Simulation summary

H-passivated 4H-SiC(0001), one H on each outermost Si, after 12.2 H per nm² have been taken up, removal of one surface atom as SiH3(g), 0.98 nm² cell
functional: rev-vdW-DF2//r²SCAN+rVV10
remark: not checked against measurements; a rebuilt layer, which a real surface needn't reach; an upper bound; on the hexagonally stacked one of this polytype's two terraces
ΔE_rem (minimum over sites found, any ligands supplied by the surface): 3.19 eV

Ru(10-10) surface carrying 2.2 adsorbed hydrogen atoms per nm², with no termination before adsorption, removal of one surface atom as Ru(g), 0.92 nm² cell
functional: r²SCAN+rVV10
remark: not checked against measurements; an upper bound; its electronic state is in doubt; r2SCAN+rVV10's magnetism here may be an artefact
ΔE_rem (minimum over sites found, any ligands supplied by the surface): 7.95 eV